ordered Ti0.75Zr0.25N (space group C2/m)
functional: TPSS
D(E) averaged from about 0.2 eV below to about 0.2 eV above E_F: 0.415 states/eV per atom

MnFePt6 (space group P4/mmm)
functional: LDA
remark: doubtful
D(E) averaged from about 0.2 eV below to about 0.2 eV above E_F: 0.850 states/eV per atom

Cu3AsSe4 (space group I-42m)
functional: RPBE
D(E) averaged from about 0.2 eV below to about 0.2 eV above E_F: 0.324 states/eV per atom

CrNi3 (space group R-3m), -2.4% biaxial strain in the (0001) plane
functional: PBEsol
D(E) averaged from about 0.2 eV below to about 0.2 eV above E_F: 1.460 states/eV per atom
Fermi velocity averaged over the Fermi surface: 2.548 10⁵ m/s
spin polarisation near the Fermi level: -27.25 %
largest on-site spin moment: 0.370 μB